Ga2Al2P3Bi [P3m1, no. 156] by DFT-HSE06 -> atomic volume 22.9 Å³ per atom
MgZnS2 [Pmmn] by DFT-HSE06 -> calculated lowest direct band-gap energy E_dir 2.443 eV